Computed values

- C20H14N2O8 [No. 2], vacant H site, crystallographic site 2i, (x, y, z) = (0.38, 0.3, 0.01): r2SCAN+rVV10 with HSE06 band edges (remark: further charges may be stable) (0/1−) CTL above the VBM 1.49 eV, (0/1−) CTL below the CBM 0.80 eV
- MnSn2I6 [P-31m]: HSE06 theoretical monolayer bandgap Eg 2.86 eV
- Ge2As2Te5 [No. 164], (0001) slab, Te-terminated, with As beneath, from the bulk band edges: HSE06 ionization energy 4.65 eV
- Te3SeO8 [No. 2], Cl on the O site, crystallographic site 2i, (x, y, z) = (0.32, 0.36, 0.07): r2SCAN+rVV10 with HSE06 band edges (remark: further charges may be stable) no. of unpaired e⁻ (charge +3) 0.00, no. of unpaired e⁻ (charge +1) 0.00, no. of unpaired e⁻ (charge 0) 1, no. of unpaired e⁻ (charge -1) 0.00
- MnSnVF6 [No. 163], (10-10) slab, terminated by a half layer of Sn2F4, with MnV beneath, from the bulk band edges: HSE06 electron affinity 1.55 eV
- m-ZrO2, Mg on the Zr site paired with Ge on the Zr site: HSE06 (remark: the host may rearrange around Ge_Zr–Mg_Zr(0); the host may rearrange around Mg_Zr(+2)) association energy (energy cost of separating the pair) for Fermi level at the host's own trapped hole's level -0.24 eV
- Bi3(TeO6)(BO3) [No. 173], vacant Te site: HSE06 (4+/3+) CTL above the VBM 0.20 eV, (4+/3+) CTL below the CBM 3.83 eV, (1−/2−) CTL above the VBM 1.57 eV, (1−/2−) CTL below the CBM 2.46 eV, (2−/4−) CTL above the VBM 1.90 eV, (2−/4−) CTL below the CBM 2.13 eV
- Ba2CrO3F [P4/nmm], (001) surface, ending in F over Ba, from the bulk band edges: r2SCAN+U ionization energy 2.16 eV